Simulation summary

Calculations on a neutral K vacancy (site 2 of 2) in K2SrThS4 (P2/m) (48-atom cell) with r2SCAN yield an average outward movement of the atoms coordinating the defect site of 0.051 Å and a maximum host-atom displacement Δr_max of 0.135 Å. With HSE06, we obtain for Zr substituting for Hf (3-fold site) in Hf8C4N (R-3m) (1 in 16) a density of states within about 0.4 eV of the Fermi energy of 0.269 states/eV per atom.